Compound & Space group & Case & Functional & Remark & Mean distance to the nearest neighbour [Å] & Distance between the film's outermost nuclei [Å] & Shortest distance between two atoms [Å] \\
\hline
orthorhombic AgAu₂(010) surface & Immm & thickness t = 6.1 Å & PBEsol & - & 2.847 & 4.043 & 2.843 \\
MgZnO2 & R-3m & (10-10) surface, 4.4 Å film & PBE & - & 1.909 & 4.528 & 1.778 \\
monoclinic AlBNAs(010) surface & Cm & thickness t = 3.9 Å & PBEsol & - & 1.669 & 2.756 & 1.384 \\
NbWMo2 & Cmmm & (010) surface, 4.5 Å film & PBEsol & - & 2.562 & 2.394 & 2.502 \\
WTiO4 & Pmn21 & (100) surface, 7.1 Å film & r2SCAN & - & 1.881 & 5.818 & 1.830 \\
GaSb(110) surface & - & thickness t = 13.0 Å & PBEsol & - & 2.638 & 11.37 & 2.623 \\
delta-WN(112̄0) surface & - & thickness t = 8.5 Å & PBEsol & - & 2.119 & 6.972 & 2.080 \\
tetragonal CaFeCoAs₂(100) surface & I4̄m2 & thickness t = 3.9 Å & PBE & doubtful & 2.405 & 3.128 & 2.293 \\